DFT results

* α-quartz SiO2, pair made of the Cu interstitial and Al substituting for Si, charge -1, spin 1/2, about C2 symmetry, nucleus: O with 2 Si at 1.60 to 1.72 Å, 2.54 Å from the atom with the most spin, mean of 2 alike: PBEsol on HSE06 geometries (remark: this charge is never the stable one) ¹⁷O A_iso -102 MHz, anisotropic ¹⁷O hyperfine coupling constant b (A∥ = a + 2b) -23.1 MHz, electric quadrupole interaction constant eQV_zz/h of O-17 -4.21 MHz, Voronoi spin population of the atom 0.151 electrons
* HfO2 [Pca21], Si on Hf's site, charge -1, spin 1/2, about C1 symmetry, nucleus: O with 3 Hf at 2.08 to 2.14 Å, 2.6 Å from the atom with the most spin: PBEsol on HSE06 geometries (remark: the electron may be partly the host's own) ¹⁷O A_iso -45.8 MHz, anisotropic ¹⁷O hyperfine coupling constant b (A∥ = a + 2b) -4.77 MHz, electric quadrupole interaction constant eQV_zz/h of O-17 -1.01 MHz, Voronoi spin population of the atom 0.052 electrons
* anatase TiO2, Cu substituting for Ti, charge +2, spin 5/2, about Cs symmetry, nucleus: O with 2 Ti at 1.92 to 1.94 Å and 1 Cu at 1.93 Å, 1.93 Å from the atom with the most spin: r²SCAN on HSE06 geometries (remark: a lower, rearranged state exists; in a test radical the isotropic part was over 25% off the all-electron value) ¹⁷O A_iso -13.2 MHz, anisotropic ¹⁷O hyperfine coupling constant b (A∥ = a + 2b) -4.45 MHz
* InGaZnO4 [P2/m], pair made of an O self-interstitial and Si substituting for Ga, Ga and Zn ordered in rows, charge 0, spin 1/2, about C1 symmetry, nucleus: O with 2 Ga at 1.82 to 2.11 Å and 2 Zn at 1.98 to 2.00 Å, 2.53 Å from the atom with the most spin: HSE06 (remark: this charge is never the stable one) ¹⁷O A_iso -12.5 MHz, anisotropic ¹⁷O hyperfine coupling constant b (A∥ = a + 2b) -3.33 MHz, electric quadrupole interaction constant eQV_zz/h of O-17 -2.19 MHz, EFG asymmetry (Vxx − Vyy)/Vzz 0.63, Voronoi spin population of the atom 0.018 electrons, local s-channel spin population (PAW-sphere projection) 0.002 electrons
* sinoite (Si2N2O), P substituting for Si, charge 0, spin 1/2, about C1 symmetry, nucleus: O with 2 Si at 1.61 Å, 3.82 Å from the atom with the most spin: DD-PBE0 on HSE06 geometries (remark: this charge is never the stable one) ¹⁷O A_iso -6.93 MHz, anisotropic ¹⁷O hyperfine coupling constant b (A∥ = a + 2b) -0.63 MHz, electric quadrupole interaction constant eQV_zz/h of O-17 -5.24 MHz, Voronoi spin population of the atom 0.006 electrons
* HfZrO4 [Pc], vacancy of Hf next to a vacancy of O, polar orthorhombic phase, Hf and Zr in alternate (001) planes, charge -1, spin 1/2, on the O site with 2 Hf and 1 Zr at a mean 2.11 Å, about C1 symmetry, nucleus: O with 2 Hf at 2.06 to 2.13 Å, 1 O at 2.22 Å and 1 Zr at 2.23 Å, 2.22 Å from the atom with the most spin: HSE06 (remark: this charge is never the stable one) ¹⁷O A_iso -56.7 MHz, anisotropic ¹⁷O hyperfine coupling constant b (A∥ = a + 2b) -48.1 MHz, electric quadrupole interaction constant eQV_zz/h of O-17 -4.06 MHz, EFG asymmetry (Vxx − Vyy)/Vzz 0.21, Voronoi spin population of the atom 0.290 electrons, local s-channel spin population (PAW-sphere projection) 0.009 electrons
* wurtzite ZnO, pair made of a Zn-site vacancy and Si substituting for Zn, charge +1, spin 1/2, about C1 symmetry, nucleus: O with 3 Zn at 2.00 to 2.01 Å, with the most spin: HSE06 ¹⁷O A_iso -55.4 MHz, anisotropic ¹⁷O hyperfine coupling constant b (A∥ = a + 2b) -127 MHz, electric quadrupole interaction constant eQV_zz/h of O-17 -13.4 MHz, EFG asymmetry (Vxx − Vyy)/Vzz 0.00, Voronoi spin population of the atom 0.868 electrons, local s-channel spin population (PAW-sphere projection) 0.013 electrons
* α-Al2O3 [R-3c], interstitial O next to interstitial O, charge +2, spin 1, about C1 symmetry, nucleus: O with 3 Al at 1.86 to 2.16 Å and 1 O at 2.07 Å, with the most spin: PBEsol on HSE06 geometries ¹⁷O A_iso -14.7 MHz, anisotropic ¹⁷O hyperfine coupling constant b (A∥ = a + 2b) -38.8 MHz, electric quadrupole interaction constant eQV_zz/h of O-17 -6.56 MHz, Voronoi spin population of the atom 0.507 electrons
* tetragonal GeO2, oxygen–germanium divacancy, charge -1, spin 1/2, about Cs symmetry, nucleus: O with 3 Ge at 1.87 to 1.92 Å, 2.65 Å from the atom with the most spin, mean of 2 alike: HSE06 ¹⁷O A_iso -3.94 MHz, anisotropic ¹⁷O hyperfine coupling constant b (A∥ = a + 2b) -3.68 MHz, electric quadrupole interaction constant eQV_zz/h of O-17 7.65 MHz, EFG asymmetry (Vxx − Vyy)/Vzz 0.13, Voronoi spin population of the atom 0.018 electrons, local s-channel spin population (PAW-sphere projection) 0.001 electrons
* beta-Ga2O3 [C2/m], Mn substituting for Ga, charge +1, spin 3/2, on the Ga site with 6 O at a mean 2.00 Å, about Cs symmetry, nucleus: O with 2 Ga at 1.87 Å and 1 Mn at 1.89 Å, 1.89 Å from the atom with the most spin: PBEsol on HSE06 geometries ¹⁷O A_iso 0.45 MHz, anisotropic ¹⁷O hyperfine coupling constant b (A∥ = a + 2b) 2.64 MHz, electric quadrupole interaction constant eQV_zz/h of O-17 6.42 MHz, Voronoi spin population of the atom 0.060 electrons
* monoclinic ZrO2, Zr self-interstitial, charge +3, spin 1/2, about C1 symmetry, nucleus: O with 4 Zr at 2.07 to 2.30 Å, 4.02 Å from the atom with the most spin: DD-PBE0 on HSE06 geometries ¹⁷O A_iso -0.59 MHz, anisotropic ¹⁷O hyperfine coupling constant b (A∥ = a + 2b) -2.23 MHz, electric quadrupole interaction constant eQV_zz/h of O-17 0.75 MHz, Voronoi spin population of the atom 0.017 electrons